{"formula": "cubic silicon", "sg": "No. 227", "case": "Tl_Si at the 30° Shockley partial, Burgers vector 1/6⟨112⟩, line along ⟨110⟩, glide plane (111), core structure: glide set, with its core atoms paired along the line, one defect per 15.4 Å of line", "xc": "r²SCAN", "remark": "not checked against measurements", "charge transition level ε(0/-1) at the dislocation core, relative to the bulk VBM [eV]": 0.32, "bulk defect level (0/-1) above Ev [eV]": 0.11}
{"formula": "hydroxylated wz-ZnO(0001) (5.6 μ-OH nm⁻²)", "case": "surface O atom (bonded to H and Zn, and to Ga of the adsorbate; 0.6 Å above the adsorbate-free surface's top heavy atom) beside the adsorbed product of the step O-Ga(NMe2)2* + H2O → O-Ga(NMe2)(OH)* + HNMe2 (earlier: Ga(NMe2)3 monomer binds at O-H and loses NMe2 as HNMe2), coverage 0.92 per nm²", "xc": "r2SCAN on r2SCAN+rVV10 geometries", "remark": "the slab has an unscreened polarization field; the product may have lower forms", "atoms-in-molecules (AIM) charge on O in the ground state [e]": -1.29, "Bader atomic charge q(O) in the core-hole final state, hole charge counted [e]": -0.98}
{"formula": "Te-site-doped ZnTe (F-43m) with 5.6×10²⁰ I atoms per cm³ (3.12% of that sublattice)", "case": "periodic array of neutral dopants, at the undoped r2SCAN+rVV10 lattice, no spin-orbit coupling", "xc": "TASK on r2SCAN geometries", "remark": "the same calculation in HSE06 missed its lab check", "calculated change in Eg on adding as many electrons to the undoped host in jellium [eV]": -0.024}
{"formula": "hexagonal molybdenum monocarbide", "sg": "No. 187", "case": "V_Mo–F complex, F next to 5 Mo and 4 C, host C displaced off the lattice sites", "xc": "PBEsol on rescaled r2SCAN geometries", "remark": "not checked against measurements", "Eb of interstitial F to the vacancy (no ZPE, Eb > 0 for attraction) [eV]": 3.85, "vacancy trap binding energy for the fluorine interstitial (attraction positive, r2SCAN ZPVE included) [eV]": 3.87}
{"formula": "normal spinel magnesium aluminum oxide", "case": "Nb dopant on a Mg site (Nb_{Mg})", "xc": "HSE", "nearest-neighbour Nb–O distance, charge state 0 [Å]": 2.00, "off-center displacement of Nb (charge state 0) [Å]": 0.30, "nearest-neighbour Nb–O distance, charge state -2 [Å]": 1.99, "off-center displacement of Nb (charge state -2) [Å]": 0.43}
{"formula": "dissociation of Zn(C₂H₅)₂* into Zn(C₂H₅)* and C₂H₅* on the Ir(111) surface precovered with C₂H₅ at 4.8 nm⁻²", "case": "1.03 nm² cell", "xc": "harmonic transition-state theory on RPBE//rev-vdW-DF2", "remark": "it may split as it lands; may be too fast, as any rise to the separated fragments isn't counted; the reactant is unbound in this method, so this means little", "base-10 logarithm of the forward reaction rate constant in s⁻¹ at 200 °C": 10.7, "base-10 logarithm of the forward reaction rate constant in s⁻¹ at 300 °C": 10.9, "base-10 logarithm of the forward reaction rate constant in s⁻¹ at 400 °C": 11.2}
{"formula": "zinc-blende SiGe", "sg": "F-43m", "case": "Zn on Si's site, an ordered alloy, charge -1, spin 1/2, about Cs symmetry, nucleus: Ge with 3 Si at 2.38 to 2.41 Å and 1 Zn at 2.39 Å, 3.93 Å from the atom with the most spin, mean of 2 alike", "xc": "r2SCAN on HSE06 geometries", "remark": "probably depends on the cell's size", "∫(ρ↑ − ρ↓) dV over the atom's Voronoi cell [electrons]": 0.026}
{"formula": "zinc-blende ZnS", "sg": "No. 216", "case": "H–H complex (Hᵢ–Hᵢ), charge 0, D2d symmetry", "xc": "RPBE at r2SCAN's lattice", "H-H bond distance at the defect in a 64-site cell with one k-point [Å]": 0.747}
{"formula": "amorphous Al2SiO5", "case": "reaction Al-O + H2 → Al-H + H-O of one molecule with one Al-O bond, at one 1.76 Å bond picked as typical, with the attacked Al bonded to 4 O, and the leaving O to 3 Al at angles of 114° and 128° to the bond", "xc": "r2SCAN+rVV10", "remark": "a learned potential made the glass", "calculated band gap Eg at Γ of the pristine host (no molecule present) [eV]": 4.63, "calculated Γ–Γ gap of the periodic cell at the reactant-complex geometry [eV]": 4.70}
{"formula": "α-quartz SiO₂(0001) carrying 9.7 F per nm²", "case": "etch step (*O)SiF3 + F(g) → *O• + SiF4(g) (F• breaking the last Si-O back bond, from the Si side; once the site has reacted with 1 HF), 1.44 nm² cell", "xc": "rev-vdW-DF2//r2SCAN+rVV10", "remark": "not checked against measurements", "adsorption energy of the reactant in the initial state, negative when bound [eV]": -0.17, "ΔEr from isolated reactants to desorbed products [eV]": -0.95, "energy of reaction from the isolated reactants to the adsorbed products, without desorption [eV]": -1.30, "desorption energy of the product molecule [eV]": 0.35}
{"formula": "ceria (cerium dioxide)", "sg": "No. 225", "case": "Sc dopant on a Ce site (Sc_{Ce}), net spin 3 μB at charge +2 and 2 μB at charge +1", "xc": "HSE", "remark": "the same atoms are lower as another defect; the host itself traps this carrier about as well", "(2+/+) thermodynamic transition level above the valence band edge [eV]": 0.64, "(2+/+) thermodynamic transition level below the conduction band edge [eV]": 2.98}
{"formula": "a single Pt adatom on Pt(111) with a quarter monolayer of S", "xc": "transition-state theory on PBEsol with r2SCAN+rVV10's prefactor", "remark": "not checked against measurements; the added element's arrangement is assumed", "jump rate per path along the easiest diffusion direction at 25 °C [s⁻¹]": 120, "jump rate per path along the easiest diffusion direction at 100 °C [s⁻¹]": 14000, "jump rate per path along the easiest diffusion direction at 250 °C [s⁻¹]": 3e+06, "jump rate per path along the easiest diffusion direction at 400 °C [s⁻¹]": 5.9e+07}
{"formula": "tetragonal molybdenum disilicide", "sg": "No. 139", "case": "Re diffusion by exchange with a vacancy, on Mo's site, paired with a vacancy of Mo, rich limits set by the pure elements or spontaneous vacancies, ignoring other compounds", "xc": "PBEsol on r2SCAN geometries", "remark": "the same calculation in r2SCAN missed its lab check; may not be converged with the cell's size; a structure wasn't relaxed in its final electronic state; an upper bound; diffusion in real samples may be far faster", "Q with thermal equilibrium vacancies (Mo-rich limit) [eV]": 10.11, "Q with thermal equilibrium vacancies (Si-rich limit) [eV]": 8.30}
{"formula": "gaseous Al(Me-amd)", "case": "name: (N,N'-dimethylacetamidinato)aluminium", "xc": "G0W0@ωB97X-D3(BJ)//ωB97X-D3(BJ)", "binding energy of the occupied level numbered 1 from the HOMO, degenerate sets counted once [eV]": 7.0}
{"formula": "amorphous oxide with a metal composition of In:Ga:Zn = 1:2:1", "case": "O atom (of a hydroxyl; neighbours Ga at 1.89 Å (which has 4 O), Ga at 1.97 Å (5 O); H at 0.984 Å; 0.98 Å from the defect) at interstitial H (charge +1; as a hydroxyl; nearest metals Ga at 2.3 Å, Ga at 2.4 Å, In at 2.8 Å, Ga at 2.9 Å and In at 3.0 Å)", "xc": "r²SCAN", "remark": "not checked against measurements; a learned potential made the glass; includes a lasting rearrangement of the glass; without the cell's charged background, about 0.2 eV higher per unit of positive charge; with the core hole its sign may differ", "ΔEB(O 1s, initial state) with respect to the pristine-film O average [eV]": 1.22, "O 1s binding energy shift in the initial-state approximation, relative to the same atom without the defect [eV]": 1.29}
{"formula": "SnF4(001)", "case": "reaction Sn(HCOO)2* + 2 F* → Sn vacancy + SnF2(HCOO)2(g) at a top Sn atom (originally bonded to 6 F), 1.65 nm² cell", "xc": "HSE06-D3(BJ)//r2SCAN+rVV10", "remark": "not checked against measurements", "etch product desorption energy [eV]": 3.34}
{"formula": "amorphous oxide with a metal composition of In:Ga:Zn = 2:1:2", "case": "O atom (bonded to 2 Ga and 2 Zn; 2.93 Å from the defect) at an O vacancy with one H 2.2 Å away (charge -1; as H on metal; the missing O was bonded to 3 In and 1 Ga; the metals nearest to the vacant site are Ga at 1.6 Å, In at 2.2 Å, In at 2.5 Å, In at 2.5 Å and Ga at 3.4 Å)", "xc": "r²SCAN", "remark": "not checked against measurements; a learned potential made the glass; it may ionize in a larger cell; metals trap two of the electrons, and in HSE06 such forms are almost never as stable as charge +1; without the cell's charged background, about 0.2 eV higher per unit of positive charge; with the core hole its sign may differ", "ΔEB(O 1s, initial state) with respect to the pristine-film O average [eV]": 0.34, "O 1s binding energy shift in the initial-state approximation, relative to the same atom without the defect [eV]": -0.10}
{"formula": "Si dangling bond (backed by three Si) with N in place of the Si near the interface of SiO2 on Si0.75Ge0.25(001) strained to Si", "case": "0.8 Å into the Si0.75Ge0.25 from interface 2", "xc": "HSE", "remark": "one site in one model", "spin-only total magnetic moment of the supercell, charge state -2 [Bohr magnetons]": 0.00, "nearest-neighbor distance of the N atom, to Si, charge state -2 [Å]": 1.677, "IAO-based partial atomic charge on N at total charge -2 [e]": -1.09}
{"formula": "B adatom on bare TiN(111), Ti-terminated", "xc": "rev-vdW-DF2", "remark": "not checked against measurements", "adsorption energy relative to the free atom (negative = bound) [eV]": -5.614}
{"formula": "zinc telluride", "case": "interstitial Mn (Mnᵢ)", "xc": "r2SCAN+rVV10", "nearest-neighbour Mn–Zn distance, charge state +2 [Å]": 2.77}
{"formula": "the reaction CH3OH* → CH3O* + H* on Al/Cu-terminated η2-CuAl(001) (axes b < c < a)", "xc": "r2SCAN+rVV10//rev-vdW-DF2", "remark": "the same calculation in rev-vdW-DF2 missed its lab check", "activation barrier relative to the adsorbed reactant [eV]": 0.63, "transition-state energy referenced to the vapor-phase reactant [eV]": -0.47}
{"formula": "initially clean Ru(0001) surface with O at a coverage of 1.3 × 10¹⁴ cm⁻²", "case": "recoil ejection of Ru from the surface, kick along the outward normal to the Ru atom, which has 9 Ru-Ru and 1 Ru-O bonds to the surface and lies 1.09 Å below the highest atom, 0.76 nm² cell at 0 K, one trajectory after a recoil of 9.393 eV", "xc": "r2SCAN molecular dynamics", "rise in potential energy 131.2 fs into the simulation [eV]": 7.81, "rise in potential energy 167.2 fs into the simulation [eV]": 8.24, "rise in potential energy 209.2 fs into the simulation [eV]": 8.25}
{"formula": "Cl-substituted rutile GeO₂ (P42/mnm) ([Cl] = 7.5×10²⁰ cm⁻³, 1.04% of O sites)", "case": "periodic array of neutral dopants, at the undoped r2SCAN lattice", "xc": "r²SCAN", "remark": "the same calculation in HSE06 missed its lab check", "spin–orbit coupling (SOC) correction to the optical mass for rigid-band filling of the pure host to the same electron density [%]": 0.0}
{"formula": "one Mn adatom on the Ta(110) surface biaxially compressed by 1.5%", "xc": "r2SCAN+rVV10", "remark": "this method missed its lab check on metal adatoms", "adsorption energy relative to the free atom (negative = bound) [eV]": -3.490}
{"formula": "regular Al-O bond near the interface of an amorphous Al₂O₃ film on monolayer WSe₂", "case": "1.8 Å into the amorphous Al2O3 from interface 1, total charge 0, reaction: among the atoms of Al-O + H2, a step that breaks Al-O and H-H and forms Al-H, Al-O and O-H", "xc": "r2SCAN+rVV10 + harmonic transition-state theory", "remark": "one path at one site in one model; a more direct path may be much lower; only H's modes are counted; no tunnelling; not checked against measurements", "factor by which the forward reaction is faster with hydrogen than with deuterium at 125 °C": 1.2, "factor by which the forward reaction is faster with hydrogen than with deuterium at 400 °C": 1.4, "kr,H/kr,D at 125 °C": 1.4, "kr,H/kr,D at 400 °C": 1.3}
{"formula": "2,2,6,6-tetramethyl-3,5-heptanedione (enol) adsorbed on hydroxylated anatase TiO2(001), with 4.7 terminal OH per nm²", "case": "coverage 0.39 per nm², intact", "xc": "ωB97M-V//r2SCAN+rVV10", "remark": "not checked against measurements; the real surface's reconstruction is left out", "adsorbate binding energy Eb (more negative = stronger binding) [eV]": -1.11}
{"formula": "4H-SiC(112̄0)/SiO₂ interface structure", "case": "Si atom (bonded to 2 O at 1.62 to 1.63 Å and 2 C at 1.79 to 1.89 Å; 2.4 Å from the defect's centre; 0.1 Å into the amorphous SiO2 from the interface) at N on C's site with added H (charge 0; 2.1 Å into the 4H-SiC from the interface) in a stack", "xc": "r2SCAN ΔSCF on HSE06 geometries", "remark": "atoms' shifts narrowly missed their lab check; one small model of the interface; the frozen core made Si's shifts 12% too large in test molecules", "Si 2p binding energy shift with respect to the same atom without the defect [eV]": 0.45}
{"formula": "MoOCl₄* → MoCl₄* + O* on Mo(321) precovered with 5.4 Al/nm²", "case": "1.11 nm² cell", "xc": "rev-vdW-DF2", "remark": "this method missed its lab check on clean surfaces' barriers", "transition-state energy referenced to the vapor-phase reactant [eV]": -4.75}
{"formula": "splitting of surface-bound Ru(CH₃CH(CH₂)CH₃)F₄ into RuF₄ and CH₃CH(CH₂)CH₃ adsorbates on the aluminum/ruthenium-terminated (110) face of RuAl", "xc": "harmonic transition-state theory on optB88-vdW//rev-vdW-DF2", "remark": "the same calculation in rev-vdW-DF2 missed its lab check on barriers", "base-10 logarithm of the forward reaction rate constant in s⁻¹ at 200 °C": -5.6, "base-10 logarithm of the forward reaction rate constant in s⁻¹ at 300 °C": -2.5, "base-10 logarithm of the forward reaction rate constant in s⁻¹ at 400 °C": -0.3, "log10(k_rev/s⁻¹) at 300 °C, per site at unit coverages": -6.0}
{"formula": "amorphous Ga-Zn-O with Ga:Zn = 1:5", "case": "O atom (bonded to 4 Zn; 3.77 Å from the defect) at an O vacancy (charge 0; the missing O was bonded to 2 Ga and 1 Zn; nearest metals Ga at 1.6 Å, Ga at 1.8 Å, Zn at 2.5 Å, Zn at 3.0 Å and Zn at 3.4 Å)", "xc": "HSE06 on r2SCAN geometries", "remark": "such values missed their lab check; a learned potential made the glass; the sign means little, as η is near 1", "¹⁷O quadrupolar coupling constant C_Q [MHz]": 2.76}
{"formula": "reaction Co(acac)2* → Co(CH3C(O)CHC(CH2)O)(acac)* + H* on Si-terminated CoSi2(111) precovered with 5.4 Cl per nm²", "case": "1.49 nm² cell, acac: acetylacetonate", "xc": "harmonic transition-state theory on rev-vdW-DF2", "remark": "this method missed its lab check on clean surfaces' barriers; may be too fast, as any rise to the separated fragments isn't counted", "base-10 logarithm of the forward reaction rate constant in s⁻¹ at 200 °C": 4.0, "base-10 logarithm of the forward reaction rate constant in s⁻¹ at 300 °C": 5.3, "base-10 logarithm of the forward reaction rate constant in s⁻¹ at 400 °C": 6.2, "log10 of the unblocked reaction probability per gas-surface encounter at 300 °C (no blocking by the layer)": 0.0}
{"formula": "interface-adjacent O vacancy for o-HfO₂(100) on a-SiO₂", "case": "5.7 Å into the orthorhombic HfO2 from interface 2, at a site bonded to 3 Hf", "xc": "r²SCAN", "remark": "one site in one model; a metastable level in HSE06; the same calculation in HSE06 missed its lab check", "trap level Et(0/-1) referenced to EV of orthorhombic HfO₂ [eV]": 4.47, "trap level Et(-1/-2) referenced to EV of orthorhombic HfO₂ [eV]": 4.47}